Compound & Symmetry & Case & lab value & Theory & Remark & Enthalpy of formation [eV atom⁻¹] \\
\hline
PbCd2Se3 & C2/c & - & - & MACE-MPA-0 (machine-learned potential) & - & -0.51 \\
HgAlSCl & No. 156 & - & - & MACE-MPA-0 (machine-learned potential) & - & -0.99 \\
Sr2AlO4 & No. 139 & - & - & BLYP & doubtful: it includes the strain energy of another functional's geometry & -2.89 \\
As2S2Se & No. 14 & - & - & MACE-MPA-0+D3(BJ) (machine-learned potential) & doubtful: it relaxed to a cell whose proportions differ from the given one's by over 8% & -0.17 \\
trirutile-type nickel tantalate & - & - & - & r2SCAN+rVV10 & - & -2.73 \\
MnCo8 & No. 139 & - & - & PBEsol & - & 0.06 \\
Ti2Pt3Se10 & No. 12 & atomically thin sheet, 1 monolayer & - & HSE06+D3(BJ) & doubtful: it includes the strain energy of another functional's geometry & -0.58 \\
SrNi4In2 & No. 140 & - & - & vdW-DF-cx & doubtful: it includes the strain energy of another functional's geometry & -0.15 \\
InAsP2Se6 & No. 4 & - & - & MS2 & doubtful: it includes the strain energy of another functional's geometry & -0.10 \\
Ba8CuGa2 & No. 12 & - & - & BEEF-vdW & doubtful: it includes the strain energy of another functional's geometry & -0.15 \\
Sc4Ir3 & R-3m & - & - & PET-OMat-S (machine-learned potential) & - & -0.92 \\
Zr2Ge & I4/mcm & - & - & AM05 & doubtful: it includes the strain energy of another functional's geometry & -0.81 \\
Cu2SnTe3 & No. 44 & - & Cu2SnTe3 (phase not stated): formation enthalpy = -118.7 kJ/mol, or -0.205 eV/atom (298 K, EMF) & r2SCAN+SOC & - & -0.17 \\
Y6GaAs2 & No. 189 & - & - & r2SCAN & - & -0.88 \\
Pt5Ag3 & Cmmm & - & - & LAK & doubtful: it includes the strain energy of another functional's geometry & 0.03 \\
Cu3Au-type Pt3In & - & - & - & HSE06 & doubtful: it includes the strain energy of another functional's geometry & -0.52 \\
IrPdCuGa & No. 216 & - & - & r2SCAN+SOC & doubtful: it includes the strain energy of another functional's geometry & -0.32 \\
Sc5CoAg4 & P4/mmm & - & - & LDA & doubtful: it includes the strain energy of another functional's geometry & -0.31 \\
Co2AgSn4 & No. 166 & - & - & PET-OMat-S (machine-learned potential) & - & -0.04 \\
Ta5Ni8 & No. 166 & - & - & optB88-vdW & doubtful: it includes the strain energy of another functional's geometry & -0.26 \\
Cs2CaCl2I2 & No. 139 & - & - & GAM & doubtful: it includes the strain energy of another functional's geometry & -1.92 \\
Mn3Fe2Ge3 & No. 69 & - & - & PBEsol & - & -0.13 \\
Nb3Te & No. 223 & - & - & PBEsol & - & -0.25 \\
InAl2Ga2BP6 & No. 8 & - & - & PBEsol & - & -0.27 \\